First-principles data

Crystal, Symmetry, Theory, Density of electronic states g(E) within roughly 0.2 eV on either side of the Fermi level [states/eV per atom]
hexagonal Ti6GeSi2, No. 189, rVV10, 0.631